When an O atom (bonded to 2 Si at 1.61 to 1.62 Å with an angle of 155°; 4.1 Å from the defect's centre; 0.3 Å into the amorphous SiO2 from the interface) at a Si vacancy with added 3 H (charge 0; spin moment 1 μB; 3.3 Å into the Si from the interface) in a stack of SiO2 on Si(001) (model 3) is calculated with r2SCAN ΔSCF on HSE06 geometries (remark: atoms' shifts narrowly missed their lab check; one small model of the interface; the mean of any spin-split line), the O 1s CLS vs. the same atom with the defect absent is 0.02 eV.
When K_{i} in rhombohedral Bi2Se3 in R-3m is calculated with DD-RSH-CAM (remark: a lower state may be missing; this method missed its lab check), the highest stable charge state is 1 e and the lowest charge state that is stable is 0.00 e.
We ran ωB97M-V/SMD//B3LYP-D4 with 12 explicit outer waters on the complexation equilibrium [Cd(C2H3O2)(H2O)5]⁺ + C2H3O2⁻ ⇄ [Cd(C2H3O2)2(H2O)3] + 2 H2O in water (ligand, in any protonation state: acetate) (remark: this method missed its lab check; the method's mean absolute error on like measurements is 2.5 log units) and found that its log₁₀ K_bind (25 °C) is 3.8 and its standard reaction free energy ΔG° at 25 °C is -21.9 kJ mol⁻¹.
We ran r2SCAN+rVV10 on the band of the antisymmetric N-C stretch of CH3 bonded to N (mixed with the rock of CH3 bonded to N; the lower in wavenumber of 2 such; one mode per cell) at the reacting site after the step N-H* + Hf(NMe2)4 → N-Hf(NMe2)3* + HNMe2 on Si3N4 (amorphous, surface NH2: 4.3 nm⁻², surface NH: 4.3 nm⁻²) (1.2 nm² cell) (remark: not checked against measurements; one small patch, and a learned potential made the glass; the product may have lower forms) and found that its per-cell infrared absorption intensity for light polarized normal to the surface is 0.9 km/mol.
We ran r2SCAN on the 12 O atoms (those within 4 Å of the defect) at interstitial H (charge -1; as H on metal; nearest metals In at 1.9 Å, In at 2.1 Å, Ga at 2.8 Å, In at 3.0 Å and Ga at 3.0 Å) in amorphous In-Ga-Zn-O (In:Ga:Zn = 1:4:1) (remark: not checked against measurements; a learned potential made the glass; usually not the lowest form at this charge; without the cell's charged background, about 0.2 eV higher per unit of positive charge) and found that its mean O 1s binding energy shift in the initial-state approximation, relative to the same atoms without the defect is -0.15 eV.
When Ga_{Si}-Au_{Si} in Si (charge 0, spin 1, about C3v symmetry, nucleus: Si with 4 Si at 2.35 to 2.36 Å, 5.94 Å from the atom with the most spin, mean of 6 alike) is calculated with r2SCAN on HSE06 geometries (remark: the ground state is unsure; the isotropic part lacks core polarization), the ²⁹Si a_iso is -11.2 MHz and the b(²⁹Si) (A∥ = a + 2b) is -2.24 MHz.
We ran rev-vdW-DF2 on an ordered monolayer of the alkene C14H28 (Ge-H* + R-CH=CH2 → Ge-CH2CH2R*, R = dodecyl) on Ge(111), with one H on each top Ge atom (4.81 molecules per nm², 2 per cell) (remark: this kind of calculation missed its lab check) and found that its molecular layer thickness, taken as the vertical distance from the uncoated surface's top atom to the layer's top atom, H not counted is 15.6 Å.
We ran r2SCAN on an O atom (bonded to 3 In and 1 Ga; 3.94 Å from the defect) at an O vacancy holding one H (charge -1; as H on metal; the missing O was bonded to 2 In and 1 Ga; nearest metals Ga at 1.6 Å, In at 1.9 Å, In at 2.4 Å, In at 3.1 Å and Ga at 3.1 Å) in amorphous oxide of In and Ga in the atomic ratio 2:1 (remark: such values missed their lab check; a learned potential made the glass; metals trap two of the electrons, and in HSE06 such forms are almost never as stable as charge +1; the sign means little, as η is near 1) and found that its ¹⁷O NMR quadrupolar coupling parameter C_Q is -1.73 MHz and its quadrupolar asymmetry is 0.92.
When an N atom (bonded to 3 C, and to W of the surface) of intact adsorbed NEt3 on clean W(110) (coverage 0.88 per nm²) is calculated with PBEsol ΔSCF on r2SCAN+rVV10 geometries (remark: its lab check passed, but had no case like this), the N 1s core-level binding energy relative to EF (calibrated against one experimental peak) is 400.16 eV.
We ran DD-PBE0 on HSE06 geometries on Zn_{Si} in 3C-SiC (3C polytype, charge -1, spin 1/2, about C3v symmetry, nucleus: Zn with 4 C at 2.01 to 2.19 Å, part of the defect, 2.19 Å from the atom with the most spin) (remark: the isotropic part lacks core polarization) and found that its ⁶⁷Zn isotropic hyperfine interaction A_iso is -30.8 MHz and its ⁶⁷Zn anisotropic hyperfine constant b (A∥ = a + 2b) is 11.3 MHz.
We ran r2SCAN+rVV10 + spin-orbit coupling on an adatom of Al on free-standing monolayer GeS (puckered) (remark: such values missed their lab check) and found that its ε(+/2+) − Ev is -0.78 eV, its Ec − ε(+/2+) is 2.73 eV and its CTL (+2/+1) w.r.t. vacuum is -6.11 eV.
When Hf_{Si}-Ge_{Si} in alpha-quartz SiO2 in P3221 (charge -1, spin 1/2, about C1 symmetry, nucleus: Ge with 4 O at 1.79 to 1.96 Å, part of the defect and with the most spin) is calculated with HSE06 (remark: a lower, rearranged state exists; the isotropic part lacks core polarization), the a_iso(⁷³Ge) is -785 MHz and the b(⁷³Ge) (hyperfine tensor with A∥ = a + 2b) is -16.9 MHz.
When an O atom (bonded to 1 Ga and 2 Zn; 1.79 Å from the defect) at an O vacancy holding two H (charge +2; as one H on metal and a hydroxyl; the missing O was bonded to 2 Ga and 2 Zn; nearest metals Ga at 1.9 Å, Zn at 1.9 Å, Ga at 2.4 Å, Zn at 2.5 Å and Zn at 3.3 Å) in amorphous oxide of Ga and Zn in the atomic ratio 2:1 is calculated with HSE06 on r2SCAN geometries (remark: such values missed their lab check; a learned potential made the glass), the ¹⁷O NMR quadrupolar coupling parameter C_Q is 4.10 MHz.
When Au on In's site in zinc-blende InP in F-43m (charge -2, atom: P with 1 Au at 2.42 Å and 3 In at 2.52 Å, 2.4 Å from the defect) is calculated with r2SCAN ΔSCF (remark: such values missed their lab check, which had only other elements; one k-point can split like atoms by about 0.3 eV), the P 2p core-electron binding energy shift (ΔCEBE) relative to the pristine lattice is -0.65 eV, the initial-state contribution to the P 2p core-level shift relative to the perfect crystal is -0.62 eV and the screening contribution to the P 2p binding-energy shift with respect to the pristine crystal is -0.03 eV.
We ran RPBE on r2SCAN geometries on Cd_{Al} in Ni-Al compound NiAl in Pm-3m (remark: not checked against measurements) and found that its heat of solution of cadmium (references: bulk Cd and bulk Al) is 1.77 eV.
We ran DD-r2SCAN on H_{i}-Sn_{Ga} in gallium nitride GaN (net spin 1 μB at charge +1 and 0 μB at charge 0, in a metastable form at charge +1) (remark: one charge is never the lowest (negative U); such values missed their lab check) and found that its E_rel (q = +1, from the q = 0 geometry) is 0.82 eV, its Huang–Rhys factor in charge state +1, starting from the geometry of charge state 0 is 20, its effective mode energy in charge state +1, one-dimensional +1/0 configuration coordinate is 37 meV, its E_rel (q = 0, from the q = +1 geometry) is 1.18 eV, its Huang–Rhys factor in charge state 0, starting from the geometry of charge state +1 is 23 and its effective mode energy in charge state 0, one-dimensional +1/0 configuration coordinate is 49 meV.